When Al on Si's site next to Ge on Si's site in α-quartz SiO2 (P3221) (net spin 1 μB at charge 0 and 0 μB at charge -1) is calculated with HSE06 (remark: such values missed their lab check), the photoluminescence linewidth at 0 K for recombination of a conduction-band electron with the defect in charge state 0 is 0.69 eV.
We ran HISS on a Br dopant on an O site in β-Ga2O3 (on the O site with 3 Ga neighbours at a mean 1.91 Å, net spin 1 μB at charge +2 and 0 μB at charge +1) (remark: one charge is never the lowest (negative U); such values missed their lab check) and found that its photoluminescence linewidth at 0 K for recombination of a conduction-band electron with the defect in charge state +2 is 0.58 eV.
We ran r2SCAN on a Ni–N defect pair (Ni_i–N_Si) in diamond cubic Si (Fd-3m, cubic) (net spin 1 μB at charge 0 and 0 μB at charge -1) (remark: such values missed their lab check) and found that its photoluminescence linewidth at 0 K for recombination of a conduction-band electron with the defect in charge state 0 is 0.11 eV and its full width at half maximum of the emission band at 0 K for hole capture at charge -1 is 0.09 eV.
We ran HISS on Si on the Hf site in zircon-type HfSiO4 (net spin 2 μB at charge +2 and 1 μB at charge +1) (remark: the same atoms are lower as another defect; such values missed their lab check) and found that its photoluminescence linewidth at 0 K for recombination of a conduction-band electron with the defect in charge state +2 is 0.61 eV.
We ran DD-r2SCAN on a N dopant on an O site in orthorhombic HfO2 (Pca21, orthorhombic) (on the O site with 4 Hf neighbours at a mean 2.18 Å, net spin 1 μB at charge 0 and 0 μB at charge -1, in a metastable form at charge 0) (remark: such values missed their lab check) and found that its photoluminescence linewidth at 0 K for recombination of a conduction-band electron with the defect in charge state 0 is 0.54 eV and its full width at half maximum of the emission band at 0 K for hole capture at charge -1 is 0.49 eV.
We ran HISS on a C interstitial in monoclinic ZrO2 (net spin 1 μB at charge -1 and 0 μB at charge -2, in a metastable form at charge -2) (remark: one charge is never the lowest (negative U); the host also self-traps holes; such values missed their lab check) and found that its full width at half maximum of the emission band at 0 K for hole capture at charge -2 is 0.59 eV.
We ran HISS on a Ge dopant on a Hf site in ZrHfO4 (Pc, monoclinic) (net spin 1 μB at charge -1 and 0 μB at charge -2) (remark: one charge is never the lowest (negative U); the host also self-traps holes; such values missed their lab check) and found that its full width at half maximum of the emission band at 0 K for hole capture at charge -2 is 0.62 eV.
We ran HISS on Ge on Y's site in cubic Y2O3 (Ia-3) (on the Y site with 6 O neighbours at a mean 2.28 Å, net spin 1 μB at charge 0 and 0 μB at charge -1) (remark: one charge is never the lowest (negative U); one vibration describes it poorly; the host also self-traps holes; such values missed their lab check) and found that its full width at half maximum of the emission band at 0 K for hole capture at charge -1 is 0.38 eV.
We ran HSE06 on a vacancy–C defect pair (v_N–C_Si) in β-Si3N4 (on the N site with 3 Si neighbours at a mean 1.74 Å, net spin 0 μB at charge -1 and 1 μB at charge -2, in a metastable form at charge -1) (remark: such values missed their lab check) and found that its photoluminescence linewidth at 0 K for recombination of a conduction-band electron with the defect in charge state -1 is 0.64 eV and its full width at half maximum of the emission band at 0 K for hole capture at charge -2 is 0.63 eV.
When a Sb dopant on a La site in hexagonal La2O3 (net spin 1 μB at charge -1 and 0 μB at charge -2, in a metastable form at charge -2) is calculated with r2SCAN (remark: one charge is never the lowest (negative U); the host also self-traps holes; such values missed their lab check), the full width at half maximum of the emission band at 0 K for hole capture at charge -2 is 0.44 eV.
We ran HISS on Mg on Si's site next to interstitial C in 4H-SiC (P63mc) (on the quasi-cubic site of Si, net spin 0 μB at charge +2 and 1 μB at charge +1, in a metastable form at charge +2) (remark: it has rearranged away from the named sites; the same atoms are lower as another defect; such values missed their lab check) and found that its photoluminescence linewidth at 0 K for recombination of a conduction-band electron with the defect in charge state +2 is 0.48 eV.
When Tc on In's site in bixbyite In2O3 (Ia-3) (on the In site with 6 O neighbours at a mean 2.18 Å, net spin 2 μB at charge +2 and 3 μB at charge +1, in a metastable form at charge +2) is calculated with DD-r2SCAN (remark: such values missed their lab check), the photoluminescence linewidth at 0 K for recombination of a conduction-band electron with the defect in charge state +2 is 0.54 eV.